Co at the fcc Cu Σ5 (210)[001] symmetric tilt GB, replacing copper 2.6 Å from the grain-boundary plane, one solute atom for every 0.86 nm² by DFT-r2SCAN (remark: this method missed its lab check) -> segregation energy from a substitutional site in bulk Cu (negative if bound) 0.01 eV